ZrTi3Si4 [Pm] / LAK / near-Fermi-level density of states (DOS, window half-width ≈ 0.2 eV) 0.253 states/eV per atom
Ag2CuAl [P4/mmm], under an applied pressure of 16 GPa / r²SCAN / near-Fermi-level density of states (DOS, window half-width ≈ 0.2 eV) 0.257 states/eV per atom
alpha-elemental iron / GGA-PBE / near-Fermi-level density of states (DOS, window half-width ≈ 0.2 eV) 0.968 states/eV per atom / mean carrier speed at the Fermi energy 3.986 10⁵ m/s / spin polarization ratio near the Fermi energy 46.50 % / shear modulus (VRH average) 82.81 GPa / E_VRH 217.8 GPa / single-crystal elastic constant C11 283.5 GPa [expt.: shear modulus 82 GPa (α, 293 K), Young's modulus 206 GPa (ferrite), C11 230 GPa (bcc)]
Li2BiAsO6 [P4/m], under an applied pressure of 6 GPa / revPBE (remark: doubtful) / near-Fermi-level density of states (DOS, window half-width ≈ 0.2 eV) 0.086 states/eV per atom